First-principles data

| Formula | Case | Method | Effective CN of H | Mean bond length of hydrogen atoms [angstrom] |
|---|---|---|---|---|
| Pca2₁ ZrO2 with 3.12% La on cation sites and 1.56% H on anion sites | fully relaxed Zr31LaO63H supercell, one special quasi-random structure | r2SCAN+rVV10 | 2.8 | 2.106 |